First-principles data

Formula; System; Method; Remark; Energy of the -1/-2 transition level relative to the valence-band edge of Al0.5Ga0.5N [eV]; Depth of the (-1/-2) level below the Al0.5Ga0.5N conduction band minimum [eV]; Energy of the -2/-3 transition level relative to the valence-band edge of GaN [eV]; Depth of the (-2/-3) level below the GaN conduction band minimum [eV]; Energy of the -2/-3 transition level relative to the valence-band edge of Al0.5Ga0.5N [eV]; Depth of the (-2/-3) level below the Al0.5Ga0.5N conduction band minimum [eV]
V_Ga near the interface of pseudomorphic Al0.5Ga0.5N on GaN(0001); depth 3.6 Å in GaN, interface 1 = Ga-polar (0001) GaN meeting Al0.5Ga0.5N, 4 N nearest neighbours; hybrid DFT (HSE06); "one site in one model; this method missed its lab check"; 2.23; 1.91; 2.21; 1.00; 2.64; 1.51